Relaxed structures from a DFT study of ZrN (Fm-3m); in tension along [211]

They can include metastable forms, forms that only their symmetry keeps from distorting, and reference structures, such as a clean host or a free molecule. Many lattices were held, and may come from another functional.

The crystal (ZrN), relaxed in r2SCAN with its tensile strain held at 1% and its other strains free:
{"group": "C2/m", "cell": {"a": 5.603, "b": 3.236, "c": 3.251, "beta": 124.7}, "sites": [["N", "2d", 0, 0.5, 0.5], ["Zr", "2a", 0, 0, 0]]}

The crystal (ZrN), relaxed in r2SCAN with its tensile strain held at 2.5% and its other strains free:
{"group": "C2/m", "cell": {"a": 5.584, "b": 3.226, "c": 3.262, "beta": 123.86}, "sites": [["N", "2d", 0, 0.5, 0.5], ["Zr", "2a", 0, 0, 0]]}

The crystal (ZrN), relaxed in r2SCAN with its tensile strain held at 5% and its other strains free:
{"group": "C2/m", "cell": {"a": 5.561, "b": 3.211, "c": 3.28, "beta": 122.47}, "sites": [["N", "2d", 0, 0.5, 0.5], ["Zr", "2a", 0, 0, 0]]}

The crystal (ZrN), relaxed in r2SCAN with its tensile strain held at 7.5% and its other strains free:
{"group": "C2/m", "cell": {"a": 5.546, "b": 3.195, "c": 3.294, "beta": 121.06}, "sites": [["N", "2d", 0, 0.5, 0.5], ["Zr", "2a", 0, 0, 0]]}

The crystal (ZrN), relaxed in r2SCAN with its tensile strain held at 10% and its other strains free:
{"group": "C2/m", "cell": {"a": 5.544, "b": 3.182, "c": 3.303, "beta": 119.63}, "sites": [["N", "2d", 0, 0.5, 0.5], ["Zr", "2a", 0, 0, 0]]}

The crystal (ZrN), relaxed in r2SCAN with its tensile strain held at 12.5% and its other strains free:
{"group": "C2/m", "cell": {"a": 5.558, "b": 3.168, "c": 3.3, "beta": 118.07}, "sites": [["N", "2d", 0, 0.5, 0.5], ["Zr", "2a", 0, 0, 0]]}

The crystal (ZrN), relaxed in r2SCAN with its tensile strain held at 15% and its other strains free:
{"group": "C2/m", "cell": {"a": 5.587, "b": 3.155, "c": 3.296, "beta": 116.57}, "sites": [["N", "2d", 0, 0.5, 0.5], ["Zr", "2a", 0, 0, 0]]}

The crystal (ZrN), relaxed in r2SCAN with its tensile strain held at 17.5% and its other strains free:
{"group": "C2/m", "cell": {"a": 5.635, "b": 3.143, "c": 3.282, "beta": 115.02}, "sites": [["N", "2d", 0, 0.5, 0.5], ["Zr", "2a", 0, 0, 0]]}

The crystal (ZrN), relaxed in r2SCAN with its tensile strain held at 20% and its other strains free:
{"group": "C2/m", "cell": {"a": 5.7, "b": 3.132, "c": 3.262, "beta": 113.48}, "sites": [["N", "2d", 0, 0.5, 0.5], ["Zr", "2a", 0, 0, 0]]}

The crystal (ZrN), relaxed in r2SCAN with its tensile strain held at 16% and its other strains free:
{"group": "C2/m", "cell": {"a": 5.604, "b": 3.152, "c": 3.289, "beta": 115.92}, "sites": [["N", "2d", 0, 0.5, 0.5], ["Zr", "2a", 0, 0, 0]]}

The crystal (ZrN), relaxed in PBEsol with its tensile strain held at 1% and its other strains free:
{"group": "C2/m", "cell": {"a": 5.562, "b": 3.213, "c": 3.228, "beta": 124.7}, "sites": [["N", "2d", 0, 0.5, 0.5], ["Zr", "2a", 0, 0, 0]]}

The crystal (ZrN), relaxed in PBEsol with its tensile strain held at 2.5% and its other strains free:
{"group": "C2/m", "cell": {"a": 5.54, "b": 3.203, "c": 3.24, "beta": 123.86}, "sites": [["N", "2d", 0, 0.5, 0.5], ["Zr", "2a", 0, 0, 0]]}

The crystal (ZrN), relaxed in PBEsol with its tensile strain held at 5% and its other strains free:
{"group": "C2/m", "cell": {"a": 5.511, "b": 3.188, "c": 3.258, "beta": 122.46}, "sites": [["N", "2d", 0, 0.5, 0.5], ["Zr", "2a", 0, 0, 0]]}

The crystal (ZrN), relaxed in PBEsol with its tensile strain held at 7.5% and its other strains free:
{"group": "C2/m", "cell": {"a": 5.492, "b": 3.174, "c": 3.274, "beta": 121.06}, "sites": [["N", "2d", 0, 0.5, 0.5], ["Zr", "2a", 0, 0, 0]]}

The crystal (ZrN), relaxed in PBEsol with its tensile strain held at 10% and its other strains free:
{"group": "C2/m", "cell": {"a": 5.485, "b": 3.161, "c": 3.284, "beta": 119.6}, "sites": [["N", "2d", 0, 0.5, 0.5], ["Zr", "2a", 0, 0, 0]]}

The crystal (ZrN), relaxed in PBEsol with its tensile strain held at 12.5% and its other strains free:
{"group": "C2/m", "cell": {"a": 5.492, "b": 3.148, "c": 3.287, "beta": 118.11}, "sites": [["N", "2d", 0, 0.5, 0.5], ["Zr", "2a", 0, 0, 0]]}

The crystal (ZrN), relaxed in PBEsol with its tensile strain held at 15% and its other strains free:
{"group": "C2/m", "cell": {"a": 5.513, "b": 3.137, "c": 3.283, "beta": 116.57}, "sites": [["N", "2d", 0, 0.5, 0.5], ["Zr", "2a", 0, 0, 0]]}

The crystal (ZrN), relaxed in PBEsol with its tensile strain held at 20% and its other strains free:
{"group": "C2/m", "cell": {"a": 5.614, "b": 3.114, "c": 3.256, "beta": 113.5}, "sites": [["N", "2d", 0, 0.5, 0.5], ["Zr", "2a", 0, 0, 0]]}

The crystal (ZrN), relaxed in PBEsol with its tensile strain held at 17.5% and its other strains free:
{"group": "C2/m", "cell": {"a": 5.554, "b": 3.126, "c": 3.27, "beta": 114.99}, "sites": [["N", "2d", 0, 0.5, 0.5], ["Zr", "2a", 0, 0, 0]]}

The crystal (ZrN), relaxed in RPBE with its tensile strain held at 1% and its other strains free:
{"group": "C2/m", "cell": {"a": 5.644, "b": 3.259, "c": 3.274, "beta": 124.7}, "sites": [["N", "2d", 0, 0.5, 0.5], ["Zr", "2a", 0, 0, 0]]}

The crystal (ZrN), relaxed in RPBE with its tensile strain held at 2.5% and its other strains free:
{"group": "C2/m", "cell": {"a": 5.626, "b": 3.249, "c": 3.285, "beta": 123.87}, "sites": [["N", "2d", 0, 0.5, 0.5], ["Zr", "2a", 0, 0, 0]]}

The crystal (ZrN), relaxed in RPBE with its tensile strain held at 5% and its other strains free:
{"group": "C2/m", "cell": {"a": 5.602, "b": 3.234, "c": 3.303, "beta": 122.47}, "sites": [["N", "2d", 0, 0.5, 0.5], ["Zr", "2a", 0, 0, 0]]}

The crystal (ZrN), relaxed in RPBE with its tensile strain held at 7.5% and its other strains free:
{"group": "C2/m", "cell": {"a": 5.59, "b": 3.218, "c": 3.316, "beta": 121.06}, "sites": [["N", "2d", 0, 0.5, 0.5], ["Zr", "2a", 0, 0, 0]]}

The crystal (ZrN), relaxed in RPBE with its tensile strain held at 10% and its other strains free:
{"group": "C2/m", "cell": {"a": 5.593, "b": 3.204, "c": 3.322, "beta": 119.6}, "sites": [["N", "2d", 0, 0.5, 0.5], ["Zr", "2a", 0, 0, 0]]}

The crystal (ZrN), relaxed in RPBE with its tensile strain held at 12.5% and its other strains free:
{"group": "C2/m", "cell": {"a": 5.61, "b": 3.19, "c": 3.321, "beta": 118.09}, "sites": [["N", "2d", 0, 0.5, 0.5], ["Zr", "2a", 0, 0, 0]]}

The crystal (ZrN), relaxed in RPBE with its tensile strain held at 17.5% and its other strains free:
{"group": "C2/m", "cell": {"a": 5.705, "b": 3.166, "c": 3.295, "beta": 115.01}, "sites": [["N", "2d", 0, 0.5, 0.5], ["Zr", "2a", 0, 0, 0]]}

The crystal (ZrN), relaxed in RPBE with its tensile strain held at 15% and its other strains free:
{"group": "C2/m", "cell": {"a": 5.647, "b": 3.178, "c": 3.312, "beta": 116.55}, "sites": [["N", "2d", 0, 0.5, 0.5], ["Zr", "2a", 0, 0, 0]]}
